Computed values

[r2SCAN meta-GGA] Ga2Sc6CN7 (space group Cm), two solute atoms near each other: minimum distance between the two carbon atoms = 2.096 Å
[r2SCAN meta-GGA] Al6In3CN8 (space group P1), intermediate defect pair: minimum distance between the two carbon atoms = 3.363 Å